- gaseous iPrCp⁺, rearranged, cation of: isopropylcyclopentadienyl radical: ωB97M-V//ωB97X-D3(BJ) ground-state spin multiplicity (2S + 1) 1
- gaseous IrOCl3⁺, cation of: trichlorooxoiridium: ωB97M-V//ωB97X-D3(BJ) ground-state spin multiplicity (2S + 1) 2
- gaseous SiS, name: silicon monosulfide: ωB97M-V//ωB97X-D3(BJ) ground-state spin multiplicity (2S + 1) 1
- gaseous RuHCl2, name: dichlorohydridoruthenium: ωB97M-V//ωB97X-D3(BJ) ground-state spin multiplicity (2S + 1) 4